thermal (plasma-free) ALD of Co on Co(0001), CoH(PF3)4 + N2O chemistry, doses: 10 Pa for 2 s then 100 Pa for 10 s, with 5 s purges / a mean-field microkinetic model on r²SCAN+rVV10//rev-vdW-DF2 (worse than guessing on published processes) (remark: this model missed its lab check; unlimited, CVD-like growth from an endless supply of gas, with solid Co3O4 favoured; not yet steady) / net areal density of Co atoms added per cycle at 300 °C 0.21 atoms/nm²
thermal ALD of CoSi2 on Co/Si-terminated CoSi2(110) from Co(EtCp)2, then SiH3Cl, doses: 10 Pa for 2 s then 100 Pa for 10 s, with 5 s purges / a mean-field microkinetic model on rev-vdW-DF2 (worse than guessing on published processes) (remark: this model missed its lab check; growth from the precursor alone may be false; the model has no sink for the precursor's carbon, so any that stays limits growth; saturation is unsure, as dense layers rebuild the surface; no growth of CoSi2, with solid SiC favoured; that may be false, as this functional puts deposition too far uphill) / net areal density of Co atoms added per cycle at 200 °C 0.00 atoms/nm² / net areal density of Si atoms added per cycle at 200 °C 0.00 atoms/nm² / net areal density of Co atoms added per cycle at 300 °C 0.00 atoms/nm² / net areal density of Si atoms added per cycle at 300 °C 0.00 atoms/nm² / net areal density of Co atoms added per cycle at 400 °C 0.00 atoms/nm² / net areal density of Si atoms added per cycle at 400 °C 0.00 atoms/nm²